Computed values

| crystal | space group | system | theory | result |
|---|---|---|---|---|
| AlIn5N3As3 | Cm | under uniaxial strain of +1.5% in the [010] direction | SevenNet-0 (machine-learned potential) | elastic strain energy 0.640 meV/atom; uniaxial normal stress (compression negative) 0.659 GPa |
| WHfO5 | Pmn2_1 | -3.6% strain along [100], no Poisson relaxation | PET-OMat-S (machine-learned potential) | elastic strain energy 20.63 meV/atom; uniaxial normal stress (compression negative) -13.01 GPa |
| ZnHg2CdS4 | Cm | applied [010]–[100] shear of +1.5% | PET-MAD-S 1.6 (machine-learned potential) | elastic strain energy 0.233 meV/atom; shear stress 0.203 GPa |
| Bi4Si3O12 | I-43d | under uniaxial strain of +0.8% in the [001] direction | PET-MAD-S 1.6 (machine-learned potential) | elastic strain energy 0.359 meV/atom; uniaxial normal stress (compression negative) 1.005 GPa |